First-principles data

crystal	space group	functional	result
monoclinic Sn3Ag2Te4	C2/m	r2SCAN+rVV10	electrons per atom (filled shells, Ag 4d) 9.9; band centre from the valence band top (filled shells, Ag 4d) -4.53 eV; electrons per atom (filled shells, Sn 5s) 1.9; band centre from the valence band top (filled shells, Sn 5s) -6.30 eV; electrons per atom (filled shells, Sn 5p) 1.9; electrons per atom (filled shells, Te 5s) 1.8
cubic IrHo	Pm-3m	DFT (r2SCAN)	interband ε2 (0.5 eV) 133; interband ε2 (0.75 eV) 83; interband ε2 (1 eV) 49; interband ε2 (1.25 eV) 32; interband ε2 (1.5 eV) 21; interband ε2 (2 eV) 11